At the MS-PBEl level, W incorporated on the Au sublattice (W_Au) in fluorite-type AuIn2 (on 1 of 8 sublattice sites) shows an electronic density of states near the Fermi level (within about 0.4 eV) of 0.381 states/eV per atom. According to HSE03, a neutral In vacancy (V_In) (site 1 of 3) in monoclinic ordered In0.75Ga0.25P0.5Sb0.5 (Pm) (32-atom supercell) has an electronic density of states near the Fermi level (within about 0.4 eV) of 0.147 states/eV per atom. At the HISS level, P incorporated on the Se sublattice (P_Se) (next to 3 Pt) in rhombohedral platinum nickel selenide (Pt3NiSe8) (R-3m) (on 1 of 32 sublattice sites) shows an electronic density of states near the Fermi level (within about 0.4 eV) of 0.102 states/eV per atom. According to HSEsol, Bi incorporated on the Nb sublattice (Bi_Nb) in hexagonal niobium telluride (Nb3Te4) (P63/m) (on 1 of 12 sublattice sites) has an electronic density of states near the Fermi level (within about 0.4 eV) of 0.292 states/eV per atom. According to r2SCAN+D3(BJ), monoclinic P2Se4Zr5 (C2/m) has an electronic density of states near the Fermi level (within about 0.4 eV) of 0.326 states/eV per atom. According to r2SCAN+rVV10, a neutral Sc-on-In antisite (Sc_In) (10-fold site) in hexagonal Sc3Co2In4 intermetallic (P-6) (27-atom supercell) has an electronic density of states near the Fermi level (within about 0.4 eV) of 0.511 states/eV per atom, an electron spin polarization in an energy window around E_F of -9.31 %, a total spin magnetic moment of the cell of 1.694 μB and a maximum site-projected spin moment of 1.072 μB. According to DFT (LDA), TaSn4S7Se3 (P3m1) has an electronic density of states near the Fermi level (within about 0.4 eV) of 0.186 states/eV per atom. According to DFT-r2SCAN, Se incorporated on the O sublattice (Se_O) (site 4 of 8) in monoclinic ordered Hf0.5Ti0.5NbO4 (Pm) (on 1 of 16 sublattice sites) has an electronic density of states near the Fermi level (within about 0.4 eV) of 0.179 states/eV per atom. At the DFT-PBEsol level, a neutral interstitial H atom (H_i) in monoclinic lead tin mercury telluride (Pb3Sn2HgTe6) (Pm) (24-atom supercell) shows an electronic density of states near the Fermi level (within about 0.4 eV) of 0.227 states/eV per atom. According to DFT-PBEsol, monoclinic Mg9LaSc2 intermetallic (C2/m) has an electronic density of states near the Fermi level (within about 0.4 eV) of 0.923 states/eV per atom. At the DFT-HSE06 level, Pt incorporated on the Rh sublattice (Pt_Rh) in C15 LuRh2 (Fd-3m) (on 1 of 16 sublattice sites) shows an electronic density of states near the Fermi level (within about 0.4 eV) of 0.542 states/eV per atom. At the DFT-r2SCAN level, a neutral Al-on-Ga antisite (Al_Ga) in rhombohedral ordered PdGa0.25Al0.75 (R3) (32-atom supercell) shows an electronic density of states near the Fermi level (within about 0.4 eV) of 0.262 states/eV per atom. At the r2SCAN+rVV10 level, TaNbZn6 (P4/mmm) shows an electronic density of states near the Fermi level (within about 0.4 eV) of 0.322 states/eV per atom. At the LDA+U level, N incorporated on the O sublattice (N_O) in cubic barium cobalt tungsten oxide (Ba2CoWO6) (Fm-3m) (x_N = 16.7%) shows an electronic density of states near the Fermi level (within about 0.4 eV) of 0.056 states/eV per atom, an electron spin polarization in an energy window around E_F of -53.96 %, a total spin magnetic moment of the cell of 3.997 μB and a maximum site-projected spin moment of 2.972 μB. According to r2SCAN+SOC, a neutral Nb vacancy (V_Nb) (site 4 of 4) in monoclinic ordered Ta0.5Nb0.5As0.125P0.875 (Cm) (32-atom supercell) has an electronic density of states near the Fermi level (within about 0.4 eV) of 0.348 states/eV per atom. At the DFT-PBEsol level, trigonal AsIn3N2 (P3m1) shows an electronic density of states near the Fermi level (within about 0.4 eV) of 0.155 states/eV per atom. According to SCAN+rVV10, Zr incorporated on the Hf sublattice (Zr_Hf) (6-fold site) in monoclinic hafnium vanadium tin antimonide (Hf10VSnSb4) (C2) (on 1 of 20 sublattice sites) has an electronic density of states near the Fermi level (within about 0.4 eV) of 0.760 states/eV per atom. At the DFT-PBEsol level, a neutral Nb vacancy (V_Nb) in hexagonal zirconium tantalum niobium nitride (ZrTa2NbN4) (P-6m2) (32-atom supercell) shows an electronic density of states near the Fermi level (within about 0.4 eV) of 0.332 states/eV per atom. At the DFT-PBEsol level, Ag substituting for Au in BaYAu2 (P4/mmm) (1 in 16) shows an electronic density of states near the Fermi level (within about 0.4 eV) of 0.728 states/eV per atom. According to DFT-PBEsol, a neutral Zn vacancy (V_Zn) (next to 8 Ag and 6 Zn) in tetragonal RhAg3Zn4 intermetallic (P4/mmm) (32-atom supercell) has an electronic density of states near the Fermi level (within about 0.4 eV) of 0.270 states/eV per atom. According to HISS, a neutral Au vacancy (V_Au) (next to 12 Au) in cubic NiAu7 intermetallic (Fm-3m) (32-atom supercell) (remark: doubtful: the average over energy may be far from the value at the Fermi level itself, and can even change the other way) has an electronic density of states near the Fermi level (within about 0.4 eV) of 0.277 states/eV per atom. At the r2SCAN+rVV10 level, a neutral Pt vacancy (V_Pt) in trigonal La3Pt2NiIn3 intermetallic (P31m) (27-atom supercell) shows an electronic density of states near the Fermi level (within about 0.4 eV) of 0.675 states/eV per atom. At the SOGGA level, rhombohedral CaRuGa2 intermetallic (R-3m) shows an electronic density of states near the Fermi level (within about 0.4 eV) of 0.499 states/eV per atom. According to DFT-HSE06, a neutral N vacancy (V_N) (next to 3 Mo and 3 Ti) in trigonal hafnium titanium molybdenum nitride (HfTi2MoN4) (P-3m1) (32-atom supercell) has an electronic density of states near the Fermi level (within about 0.4 eV) of 0.375 states/eV per atom. According to r2SCAN+SOC, As incorporated on the Si sublattice (As_Si) (site 1 of 2) in tetragonal calcium lanthanum silver silicide (CaLaAg4Si4) (P4/mmm) (on 1 of 16 sublattice sites) has an electronic density of states near the Fermi level (within about 0.4 eV) of 0.259 states/eV per atom. According to DFT-HSE06, Pt incorporated on the Pd sublattice (Pt_Pd) (next to 6 Ag, 4 Pd and 2 Sn) in monoclinic Pd3Ag2Sn intermetallic (P2/m) (on 1 of 12 sublattice sites) has an electronic density of states near the Fermi level (within about 0.4 eV) of 0.257 states/eV per atom. According to r2SCAN+SOC, Pb incorporated on the In sublattice (Pb_In) (site 4 of 4) in trigonal AuAgIn intermetallic (P3m1) (on 1 of 16 sublattice sites) has an electronic density of states near the Fermi level (within about 0.4 eV) of 0.282 states/eV per atom. According to DFT-PBEsol, a neutral Hf-on-Fe antisite (Hf_Fe) (site 2 of 3) in orthorhombic Hf6Fe5Ni intermetallic (Immm) (24-atom supercell) has an electronic density of states near the Fermi level (within about 0.4 eV) of 0.864 states/eV per atom. At the r2SCAN+SOC level, neutral interstitial Te (Te_i) in rhombohedral Se3Te4Y8Zn (R-3m) (32-atom supercell) shows an electronic density of states near the Fermi level (within about 0.4 eV) of 0.448 states/eV per atom. At the mBEEF level, Ta incorporated on the Cu sublattice (Ta_Cu) in trigonal Cu2Al3 intermetallic (P-3m1) (on 1 of 18 sublattice sites) shows an electronic density of states near the Fermi level (within about 0.4 eV) of 0.273 states/eV per atom. At the SCAN+rVV10 level, cubic ordered Hf0.5Ti0.5Zn (Fm-3m) shows an electronic density of states near the Fermi level (within about 0.4 eV) of 0.543 states/eV per atom. According to rev-vdW-DF2, Pd incorporated on the Ti sublattice (Pd_Ti) in orthorhombic calcium titanium oxide (CaTi2O4) (Cmcm) (on 1 of 12 sublattice sites) has an electronic density of states near the Fermi level (within about 0.4 eV) of 0.381 states/eV per atom.